[r²SCAN on r²SCAN+rVV10 geometries] O-covered Mo(110) (0.50 ML, threefold sites, 2×1), surface Mo atom (bonded to 2 O and 10 Mo, and to N of the adsorbate; 1.0 Å below the adsorbate-free surface's top heavy atom) beside reacted ZrCp(NMe2)3 (split into C9H17N2Zr (on Mo and O) and C2H6N (on Mo)), coverage 0.89 × 10¹⁴ cm⁻² (remark: other products may be lower): Bader charge on Mo in the ground state = 0.81 e, net Bader charge of the core-ionized molybdenum atom, core-hole charge included = 0.35 e